DFT results

- cubic diamond (C), C interstitial paired with a substitutional Be dopant, charge -1, spin 1/2, about C1 symmetry, nucleus: C with 4 C at 1.45 to 1.58 Å, 2.15 Å from the atom with the most spin: r2SCAN on HSE06 geometries (remark: this charge is never the stable one; in a test radical the isotropic part was over 25% off the all-electron value) isotropic HFCC for ¹³C 80.6 MHz, ¹³C anisotropic hyperfine parameter b (A∥ = a + 2b) 5.52 MHz
- 4H-CSi, Sc-for-Si substitution paired with a F-for-C substitution, 4H polytype, charge +1, spin 1/2, on the hexagonal site of C and the quasi-cubic site of Si, about Cs symmetry, nucleus: C with 4 Si at 1.85 to 1.91 Å and 1 Sc at 2.94 Å, 1.85 Å from the atom with the most spin: r2SCAN on HSE06 geometries (remark: in a test radical the isotropic part was over 25% off the all-electron value) isotropic HFCC for ¹³C 35.1 MHz, ¹³C anisotropic hyperfine parameter b (A∥ = a + 2b) 7.41 MHz